Calculated properties

At the DFT-PBEsol level, Cl substituting for Br in FrMnBr3 (P63/mmc) (1 in 18) (remark: not the ground state) shows a ΔE_sub of -0.30 eV.

According to DFT-HSE06, the (110) surface of MgScCuZn (F-43m) (9.0 Å film) (remark: doubtful: it includes the strain energy of another functional's geometry) has a surface energy γ of 1.24 J/m2.